- gas-phase reaction Ge(NEtMe)4 → Ge(NHMe)(NEtMe)3 + C2H4: ωB97M-V//PBE0-D3(BJ) (remark: not checked against measurements) activation enthalpy at 298 K (one step) 274.5 kJ/mol, Gibbs energy of activation at 298 K and 1 bar (one step) 271 kJ/mol, Gibbs energy of activation at 500 K and 1 bar (one step) 269 kJ/mol, Gibbs energy of activation at 700 K and 1 bar (one step) 267 kJ/mol
- amorphous HfO2 with 6.7 OH per nm², reaction [C5H7O2]* + Hf(MeCp)2Me(OMe) → Me* + [C5H7O2]Hf(MeCp)2(OMe)* (Hf(MeCp)2Me(OMe) = methoxo(methyl)bis(methylcyclopentadienyl)hafnium) at a full inhibitor layer of acetylacetone (enol) (bound by Hacac + OH* → C5H7O2* + H2O; 3.3 per nm²), 1.19 nm² cell: r²SCAN+rVV10 (remark: not checked against measurements; a product has no bond to the surface, and might desorb; one patch of a glass that a learned potential made) reaction energy (from the separated reactants to the adsorbed products) 0.01 eV
- gaseous Nb(SiMe3)Cl4: PBE0-D3(BJ) dipole moment 2.14 D, HOMO energy -7.14 eV, theoretical HOMO-LUMO gap 3.73 eV, zero-point energy 307.4 kJ/mol, standard entropy at 298 K 538 J/(mol K), harmonic wavenumber of the strongest infrared band 853 cm-1
- Al2Ti (space group #65), missing aluminum atom, Wyckoff multiplicity 2, site symmetry mmm, lowest such form found, a < b: r²SCAN + dilute-defect thermodynamics (remark: this method missed its lab check on diffusion in compounds; uses lower magnetic states in which it wasn't relaxed) effective (Arrhenius) formation energy at 300 °C (stoichiometric crystal) 1.80 eV, effective (Arrhenius) formation energy at 300 °C (0.2 at.% excess Al) 2.19 eV, effective (Arrhenius) formation energy at 300 °C (0.2 at.% excess Ti) 1.41 eV
- homolytic cleavage of the Te–I bond in gaseous TeI: r²SCAN-D4//ωB97X-D3(BJ) (remark: not checked against measurements) bond dissociation energy at 0 K 1.90 eV
- polar orthorhombic (Pca21) HfO2 with Nd on 18.8% of the cation sites and compensating vacancies on 4.69% of the O sites, stress-free, one quasi-random Hf26Nd6O61 cell: r2SCAN (remark: the polar phase is strongly distorted) mean static permittivity (at fixed strain) 23.9, static permittivity along the long axis a (at fixed strain) 22.3, static permittivity along b (at fixed strain) 24.6, static permittivity along the polar axis c (at fixed strain) 24.8
- bare TiN(100), surface Ti atom (bonded to 5 N, and to 2 C of the adsorbate; 0.1 Å below the adsorbate-free surface's top heavy atom) beside intact adsorbed benzaldehyde, coverage 0.86 per nm²: RPBE ΔSCF on r²SCAN+rVV10 geometries (remark: its lab check passed, but had no case like this; its calibration, in a metal, may not carry over) core-level Ti 2p3/2 binding energy (from the Fermi level, calibrated to one measured line) 454.90 eV
- gas-phase ion-pair dissociation e⁻ + RhF2Cl → RhF2⁺ + Cl⁻ + e⁻: r²SCAN-D4//ωB97X-D3(BJ) (remark: not checked against measurements) thermochemical threshold energy at 0 K 9.49 eV
- polar orthorhombic (Pca21) ZrO2 with Y on 9.38% of the cation sites and V on 9.38% of the cation sites, zero pressure, one Zr26Y3V3O64 SQS: r²SCAN+rVV10 (remark: not checked against measurements; the polar phase is strongly distorted; uncertain, as one strain is very soft) Hill bulk modulus 119 GPa, Hill shear modulus 39 GPa
- a-InGaZnO4 (low density, 5.53 g/cc), Zn atom (neighbours O at 1.87, 1.94, 2.01 and 2.14 Å; nearest metal Ga at 2.90 Å), melt-quench model no. 6, without defects: r²SCAN ΔSCF (remark: not checked against measurements; a learned potential made the glass) core-level Zn 2p binding-energy shift (relative to its element's mean in the defect-free film) 0.35 eV
- perovskite (SrTiO3)_8 cell with Bi occupying 1 and Li occupying 1 of the Sr positions, lowest-energy config. found, stress = 0, SG P4mm: PBEsol (remark: not checked against measurements) lowest zone-center optical phonon (40-atom cell, no LO-TO splitting) 40 cm-1, highest zone-center optical phonon (40-atom cell, no LO-TO splitting) 828 cm-1
- gaseous SiH(OH)3, name: trihydroxysilane: ωB97X-D3(BJ) Hirshfeld charge on the Si atom 0.51 e, Hirshfeld charge on the lone H on the central Si -0.08 e, Hirshfeld charge on each hydroxo ligand -0.14 e
- gas-phase dissociative electron attachment e⁻ + NiCp(OH) → Ni(OH) + Cp⁻: PBE0-D3(BJ)//ωB97X-D3(BJ) (remark: not checked against measurements) thermochemical threshold energy at 0 K 1.75 eV
- gas-phase dissociative ionization e⁻ + GaH(NEtMe) → Ga(NEtMe)⁺ + H + 2 e⁻: CCSD(T)//ωB97X-D3(BJ) (remark: not checked against measurements) thermochemical threshold energy at 0 K 8.74 eV
- AlN(0001) with 75% of the surface Al atoms bearing NH2 and 25% bearing NH3, MoOCl4 adsorbed, surface cell area 1.00 nm²: rev-vdW-DF2//r²SCAN+rVV10 (remark: not checked against measurements; an electron probably moves on adsorption; the adsorbed molecule is an ion; the polar slab has an unscreened field) molecular adsorption energy (negative if bound) -0.75 eV
- CH2NH(ads) → CH2N(ads) + H(ads) on HfSi(210) (Si termination, b < c < a setting): optB88-vdW//rev-vdW-DF2 (remark: the same calculation in rev-vdW-DF2 missed its lab check) activation barrier from the adsorbed reactant 1.05 eV, energy of the transition state relative to the gas-phase reactant -0.82 eV